Simulation summary

We ran r²SCAN on orthorhombic MgCoAl4 (Cmcm, No. 63) and found that its maximum local magnetic moment is 0.57 μ_B, its saturation magnetization is 0.00 T, its spin polarization ratio at the Fermi energy (absolute value) is 0.00 % and its ferromagnetic stabilization energy relative to the lowest competing magnetic order is -5 meV per magnetic atom.
When interstitial Se in Zr3InN (Cmcm) is calculated with r²SCAN, the binding energy of a single interstitial Se atom is -1.39 eV, the effective volume of one added selenium atom is 26.8 Å3 and the difference in total cell magnetic moment (with minus without one interstitial Se atom) is 0.00 μ_B.
When PuNi3-type NdIr3 is calculated with r²SCAN, the shear modulus μ is 60 GPa and the Young's modulus E is 165 GPa.
When Ta2AlC MAX phase (P6_3/mmc, No. 194) is calculated with r²SCAN, the ΔE_F* (r2SCAN) is -1.991 eV.
When monoclinic PtAu2Sn4 (C2/m, No. 12) is calculated with RPBE (remark: on (20−1)), the areal double-layer capacitance Cdl from DFT-RPBE is 16.1 μF/cm² and the potential of zero charge (RPBE) is -0.63 V.
When Ag on Ga's site in GaTaO4 (Pnc2) is calculated with r2SCAN, against HSE06's band edges, the donor level below the CBM is 3.81 eV, the acceptor level above the VBM is 1.99 eV and the energy separation between the deepest defect level and the nearest band edge is 2.38 eV.
We ran r2SCANh on tetragonal Mg15ZnSn16P32 (I-4, No. 82) and found that its theoretical band-gap energy (incl. SOC) is 2.20 eV, its theoretical density is 3.49 g/cm^3 and its formation energy ΔEcp relative to the most competing phases is 1 meV per atom.
When Zn on In's site in InGa4Sb5 (R3m) is calculated with the study of a defect (r2SCAN+rVV10, against HSE06's band edges), the ΔEf of the defect at midgap under optimal growth conditions for its formation is -0.23 eV.
When a neutral missing strontium atom (v_Sr) in monoclinic Sr3OTe2 (C2/c, No. 15) (Sr-rich regime) is calculated with r²SCAN, the defect formation energy is 6.4 eV.
When monoclinic Ba3Ga3N5 (C2/c, No. 15) is calculated with r2SCAN+rVV10, the bulk modulus B is 89 GPa.
We ran r2SCAN+rVV10 on a monoclinic P4Se4(010) slab (P2_1/c, No. 14) and found that its surface energy is 0.2 J m⁻².
When tetragonal Mn2As (P4/nmm, No. 129) is calculated with r²SCAN, the theoretical density is 6.52 g/cm^3, the formation energy ΔEcp relative to the most competing phases is -2 meV per atom, the E_coh is 3.47 eV atom⁻¹ and the density of states at the Fermi energy is 0.42 per eV per atom.
When tetragonal Cu2BeSnTe4 (I-4, No. 82) is calculated with r²SCAN, the theoretical bandgap is 0.2 eV.
When orthorhombic RuSi2 (Cmce, No. 64) is calculated with HSE06, the theoretical direct band gap is 1.14 eV and the theoretical band-gap energy (incl. SOC) is 1.14 eV.
We ran r²SCAN on an orthorhombic FeNiSi(100) slab (Pnma, No. 62) and found that its work function φ is 4.2 eV.
We ran PBEsol, at the ground state's structure on orthorhombic GdSeI (Pmmn, No. 59) and found that its Ce(III) 5d level depth below EC (est.) is 0.46 eV.
We ran r²SCAN on a cubic Hf4NiRh(100) slab (F-43m, No. 216) (nonmagnetic calculation) and found that its surface energy is 2.1 J m⁻².
We ran r²SCAN on a tetragonal RuBe3(114) slab (I4/mmm, No. 139) and found that its surface energy is 2.7 J m⁻².
We ran B3LYP on cubic ZnPo (F-43m, No. 216) and found that its theoretical bandgap is 0.4 eV.
We ran r²SCAN on orthorhombic Na3Au2Pb (Fmm2, No. 42) and found that its lowest antisite pair formation energy is 0.47 eV.
We ran r²SCAN on an orthorhombic Tm3ZnN(001) slab (Pnma, No. 62) and found that its work function φ is 2.6 eV.
We ran r2SCAN+rVV10 on the (211) surface of Ca4Sb2Te (Fd-3m) and found that its surface energy is 0.7 J m⁻².
We ran r²SCAN on the (111) surface of Ni2TiSi (Fm-3m) (no spin) and found that its surface energy is 2.1 J m⁻².
When the (110) surface of Ni2Ir (Cmcm) is calculated with r2SCAN+rVV10, the work function φ is 4.8 eV.